Calculated properties

With linear response in r2SCAN, we obtain for the indium sulfide In₃S₄ (C2/m) an EPC constant λ of 0.64.